{"formula": "amorphous Si52N56H16 (a model of Si-rich SiN:H at 13 at.% H concentration)", "case": "reaction Si-Si + HCl → Si-Cl + H-Si of one molecule with one Si-Si bond, at one 2.41 Å bond picked as typical, with the attacked Si bonded to 1 H, 2 N and 1 Si, and the leaving Si to 3 N and 1 Si at angles of 107°, 110° and 111° to the bond, with the molecule beside it, before it reacts", "xc": "r2SCAN+rVV10", "remark": "the glass is a bond-switching model", "Bader charge on the attacked Si atom [e]": 2.14, "QTAIM charge of the leaving Si atom [e]": 2.37, "partial charge (Bader) on the molecule's Cl [e]": -0.48, "Bader charge on the transferred H atom [e]": 0.35}